When CuSe2Cl (P21/c) is calculated with r²SCAN+rVV10, the conduction-band density of states effective mass is 0.95 mₑ, the electron effective mass in the lightest direction is 0.65 mₑ, the largest principal value of the conduction-band effective mass tensor is 1.95 mₑ, the energy separation to the next conduction band at the CBM is 0.50 eV, the hole DOS mass is 3.28 mₑ and the lowest hole effective mass in any crystal direction is 0.99 mₑ. When VO(AsO₄) (P4/n) is calculated with r²SCAN+rVV10, the conduction-band density of states effective mass is 12.73 mₑ, the electron effective mass in the lightest direction is 7.89 mₑ, the largest principal value of the conduction-band effective mass tensor is 10.07 mₑ, the energy separation to the next conduction band at the CBM is 0.08 eV, the hole DOS mass is 7.67 mₑ and the lowest hole effective mass in any crystal direction is 4.68 mₑ. We ran r²SCAN+U on In3CrO6 (R3) and found that its conduction-band density of states effective mass is 0.18 mₑ, its closest approach in energy of the next band to the lowest conduction band in the vicinity of the CBM is 1.36 eV, its electron effective mass in the lightest direction is 0.27 mₑ, its largest principal value of the conduction-band effective mass tensor is 0.29 mₑ, its energy separation to the next conduction band at the CBM is 1.47 eV and its hole DOS mass is 3.92 mₑ. We ran r²SCAN on MgHfN₂ (I4₁/amd) and found that its conduction-band density of states effective mass is 0.375 mₑ, its electron effective mass in the lightest direction is 0.201 mₑ, its largest principal value of the conduction-band effective mass tensor is 1.376 mₑ, its energy separation to the next conduction band at the CBM is 2.43 eV, its hole DOS mass is 1.34 mₑ and its lowest hole effective mass in any crystal direction is 0.588 mₑ.